Simulation summary

compound & space group & method & result \\
\hline
Mg8PdZn3 & #3 & r2SCAN meta-GGA & n(Pd 4d) per atom summed over filled states 9.7; Pd 4d-band center vs. EF (occupied states) -3.59 eV; n(Zn 3d) per atom summed over filled states 10; Zn 3d-band center vs. EF (occupied states) -7.76 eV \\
Sc2Sb & I4/mmm & r2SCAN meta-GGA & reflectance dip wavelength 620 nm; reflectivity at the dip 32 % \\
La4PtTe2S & #10 & r2SCAN+rVV10 & single-crystal elastic constant C11 95.5 GPa; single-crystal elastic constant C12 42.5 GPa; single-crystal elastic constant C13 45.9 GPa; single-crystal elastic constant C22 109 GPa; single-crystal elastic constant C23 52.9 GPa; single-crystal elastic constant C33 97.2 GPa \\
Ti3Ru2Pt & P4/mmm & r2SCAN meta-GGA & interband imaginary permittivity ε″ at 0.5 eV 60; interband imaginary permittivity ε″ at 0.75 eV 39; interband imaginary permittivity ε″ at 1 eV 30; interband imaginary permittivity ε″ at 1.25 eV 25; interband imaginary permittivity ε″ at 1.5 eV 22; interband imaginary permittivity ε″ at 2 eV 23 \\
Ti2Mo3Si4 & #14 & r2SCAN meta-GGA & Ti 3d PDOS at EF (states/eV/Ti atom) 1.06; Mo 4d PDOS at EF (states/eV/Mo atom) 1.03; Si 3p PDOS at EF (states/eV/Si atom) 0.10 \\
C14H10Br2CuN4 & #14 & r2SCAN+rVV10 & conduction-band effective mass 41.00 m_0 \\
SrLa4Te6 & #63 & r2SCAN+rVV10 & n(La 5d) per atom summed over filled states 2.0; n(La 4f) per atom summed over filled states 0.2; La 4f-band center vs. EF (occupied states) -2.33 eV; n(Te 5s) per atom summed over filled states 1.7; Te 5s-band center vs. EF (occupied states) -11.60 eV; n(Te 5p) per atom summed over filled states 4.6 \\
PdSc2NpO8 & Cmmm & r2SCAN meta-GGA & energy above the ground-state hull 62 meV per atom; energy of cohesion 5.96 eV per atom; density ρ 6.34 g/cm^3; energy of formation including the spin-orbit interaction -2.717 eV per atom \\
K2BaCdBiSb & Pmc21 & r2SCAN+rVV10 & ΔEf -0.76 eV per atom \\
Ca5Ga5Sn & #187 & r2SCAN meta-GGA & computed VBM–CBM gap 0.00 eV \\
calcite CaCO3 & R-3c & GW (G0W0 from r2SCAN) & computed VBM–CBM gap 8.76 eV \\
Pd9PtBi2 & #123 & r2SCAN meta-GGA & average Pd Bader charge -0.12 e; average Pt Bader charge -0.28 e; average Bi Bader charge 0.70 e \\